Within a search for other structures (r2SCAN, from learned potentials' guesses), Zr3NiGa3 [C2/m] is found to have a ΔE from this crystal to the lowest-energy alternative found by structure search of 20 meV per atom.

Within a search for other structures (r2SCAN, from learned potentials' guesses), AgTe5 [Cmcm] is found to have a ΔE from this crystal to the lowest-energy alternative found by structure search of -19 meV per atom.

Ca3PdGe3 [C2/m] was studied in a search for other structures (r2SCAN, from learned potentials' guesses), where its ΔE from this crystal to the lowest-energy alternative found by structure search equals 37 meV per atom.

Th3Co2Si3 [Cmcm] was studied in a search for other structures (r2SCAN, from learned potentials' guesses), where its ΔE from this crystal to the lowest-energy alternative found by structure search equals 21 meV per atom.